Calculated properties

When monoclinic Sr5CaSe6 (010) (C2/m, monoclinic) (Sr2Se2 termination above SrCaSe2, from the bulk band edges) is calculated with r2SCAN+rVV10, the VBM depth below vacuum is 4.7 eV.
When triclinic Sr16Cu8O23 (010) (P-1, triclinic) (O (out of SrO) termination above Cu, Sr (out of SrO), O (out of SrO), O, Sr, O, Sr (out of SrO) and Cu, from the bulk band edges) is calculated with r²SCAN, the VBM depth below vacuum is 4.2 eV.
When B vacancy in rhombohedral B4C (R-3m) (site 18h at 0.17 0.83 0.14) is calculated with r2SCAN with HSE06 band edges, the emission linewidth at 300 K for hole capture by the -1 charge state is 0.35 eV.
When CoTa2Se6 (P-1) is calculated with r2SCAN+rVV10, the Co atomic magnetic moment μ(Co) is 1.18 μ_B and the Ta atomic magnetic moment μ(Ta) is -0.09 μ_B.
When interstitial Mg in α-Mg2SiO4 is calculated with r2SCAN with HSE06 band edges (remark: further charges may be stable), the emission linewidth at 300 K for hole capture by the +1 charge state is 0.70 eV.
When a pair made of B substituting for Si and a vacant Si site in 4H-SiC is calculated with HSE06 (remark: B_Si–v_Si(-4) may not be converged; B_Si–v_Si can rearrange into a lower defect), the total magnetic moment in charge state -4 is 1 μ_B.
When interstitial Li in berlinite (AlPO4) is calculated with r2SCAN with HSE06 band edges (remark: further charges may be stable), the transition level ε(+/0) measured from the VBM is 5.95 eV and the transition level ε(+/0) measured down from the CBM is 1.76 eV.
We ran HSE06 on Cr substituting for Zn in ZnSe and found that its ZPL energy for electron capture by the +1 charge state is 1.89 eV, its dFC (electron capture, initial charge state +1) is 0.36 eV, its mean phonon energy Eph for capture of an electron by the +1 charge state is 23 meV, its lower limit on the Huang–Rhys factor for electron capture by a center of charge +1 is 15.3, its classical barrier height Eb for radiationless electron capture at defect charge +1 is 1.63 eV and its Eem (radiative e⁻ capture, initial charge +1) is 1.53 eV.